decomposition of adsorbed Al(Me-amd)I to adsorbed Al(Me-amd) and adsorbed I on IrAl(110) terminated by both Al and Ir, Me-amd: N,N'-dimethylacetamidinate by RPBE//rev-vdW-DF2 (remark: this method puts whole depositions too far uphill) => energy of reaction with all species adsorbed separately -0.37 eV
one W atom on a substrate-free 1T-PtSe2 single layer with an isolated Se vacancy in the upper atomic plane of Se by r2SCAN+rVV10 (remark: this method missed its lab check; may not be converged) => energy at the top of the pass-through barrier, relative to the atom far from the sheet -2.55 eV, energy change on moving one W atom from the bulk to the transition state for crossing the sheet 5.80 eV
a single Cu adatom at a B step (with a triangular microfacet) of Ru(0001) by transition-state theory on PBEsol (remark: the same calculation in r2SCAN+rVV10 missed its lab check on barriers; only a scale, as the barrier is under 3 kT) => on-terrace surface-diffusion hopping rate per path at 250 °C 1.1e+11 s⁻¹, on-terrace surface-diffusion hopping rate per path at 400 °C 2.1e+11 s⁻¹
Chevrel-phase Mo3Te4, r2SCAN structure by r2SCAN+SOC + Boltzmann transport with a constant mean free path (remark: not checked against measurements; its Fermi surface is small, so slight doping could change this greatly) => transverse orbital magnetoresistance Δρ/ρ at Bλ = 100 T nm (averaged over three axes) 4.3 %, transverse orbital magnetoresistance Δρ/ρ at Bλ = 1000 T nm (averaged over three axes) 120 %, longitudinal orbital MR ratio [ρ(B) − ρ(0)]/ρ(0) at Bℓ = 100 T nm, three-axis mean 1.8 %, longitudinal orbital MR ratio [ρ(B) − ρ(0)]/ρ(0) at Bℓ = 1000 T nm, three-axis mean 36 %
polar orthorhombic (Pca21) ZrO2 with La on 6.25% of the cation sites, Si on 3.12% of the cation sites and compensating vacancies on 1.56% of the O sites, stress-free, one quasi-random Zr29La2SiO63 cell by r2SCAN (remark: not checked against measurements; the polar phase is strongly distorted; uncertain, as one strain is very soft) => bulk modulus (Voigt–Reuss–Hill average) 109 GPa, VRH shear modulus 41 GPa
β-Si3N4 [P6_3/m], vacant N site complexed with an Al-on-Si substitution, charge 0, on the N site with 3 Si at 1.73 Å, atom: Si with 3 N at 1.73 to 1.75 Å, 1.7 Å from the defect by PBEsol ΔSCF on r2SCAN geometries (remark: such values missed their lab check; the frozen core may make Si's shifts 10 to 20% too large) => ΔEB(Si 2p) relative to the perfect crystal -0.03 eV
C [Fd-3m], Br interstitial migration, path: the lowest for long-range travel, charge -1 by PBEsol (remark: depends on the cell's size; the same calculation in r2SCAN missed its lab check) => ΔVm (> 0 if the migration barrier rises under compression) -1.7 Å³, lowest slope of migration energy vs. tensile biaxial strain in the (001) plane among hop orientations -98 meV/%, strain derivative of the migration barrier for biaxial strain in the (001) plane (tensile positive), maximum over orientations 440 meV/%, minimum strain derivative of the migration barrier over orientations, uniaxial stress along [110] (tensile strain positive) -89 meV/%, highest change in migration barrier per unit tensile strain over all orientations, uniaxial stress along [110] 415 meV/%
gas-phase abstraction Ru(cymene)(tmm) + OH → Ru(cyclo[C(CH(CH2)(CH3))CHCHC(CH3)CHCH])(tmm) + H2O, cymene: p-cymene, tmm: trimethylenemethane by ωB97X-D3(BJ) => ΔrS(298 K, 1 bar) 12.9 J/(mol K), zero-point energy correction to the reaction enthalpy -6.0 kJ mol⁻¹
clean molybdenum (110) surface, MoCl5 adsorbed on a full inhibitor layer of diethyl disulfide (bound by Et2S2 → 2 C2H5S*; 2.6 per nm²), 1.54 nm² cell by transition-state theory on r2SCAN+rVV10 (remark: not checked against measurements; the adsorbed precursor is ionized, so this holds only at about one per cell; with estimated vibrations) => Arrhenius desorption activation energy of the intact molecule at 400 °C 2.33 eV, log10 of the frequency factor for molecular desorption in s⁻¹ at 400 °C 16.8, log10 of the rate coefficient for molecular desorption in s⁻¹ at 250 °C -5.6, log10 of the rate coefficient for molecular desorption in s⁻¹ at 400 °C -0.6, log10 of the rate coefficient for molecular desorption in s⁻¹ at 550 °C 2.6
one Ru adatom on free-standing monolayer h-BN with a four-atom hole (one N and its three neighbours) whose 6 rim atoms are replaced by O by rev-vdW-DF2 on r2SCAN+rVV10 geometries (remark: not checked against measurements; the top is a crossing of two electronic states; assumes that the spin changes freely) => through-plane migration barrier across the sheet from the landing site 0.93 eV
the gas-phase dissociative electron attachment e⁻ + CuCl(OH2) → Cu(OH2)⁻ (as loosely held pieces) + Cl by ωB97M-V//ωB97X-D3(BJ) (remark: not checked against measurements) => minimum energy thermochemically required for the reaction at 0 K 3.43 eV
an extra Ru atom in amorphous HfO2, charge +1, mean over cells' lowest sites by r2SCAN (remark: this method missed its lab check; a learned potential made the glass) => minimum interatomic distance to Ru 2.05 Å